According to r2SCAN+rVV10, Zr2Te4O11Cl2 in P-1 has an εs of 16.5.

According to r2SCAN, BiLi₂Na in Fm3̄m, no. 225 has an εs of 17.8.